Formula  Case  Theory  Remark  Highest harmonic wavenumber of H [cm-1]  Bader charge of H [e]
hydrogen substituting for oxygen (H_O) in a-InGaZnO4 at a low density of 5.53 g/cm³  charge: +1, H–Ga bond: 1.65 Å, H–In bond: 2.07 Å, nearest O to H: 2.77 Å  r2SCAN  a learned potential made the glass; this method's wavenumbers just missed their lab check  1598  -0.49